formula & symmetry & system & functional & iridium quadrupole splitting Δ [mm/s] & V$_{zz}$ at the Ir nucleus [×10²¹ V/m²] & quadrupole asymmetry parameter for iridium \\
\hline
La6RuRh2Ir & R3 & 193Ir Mössbauer spectrum & r²SCAN & -2.22 & -14.4 & 0.00 \\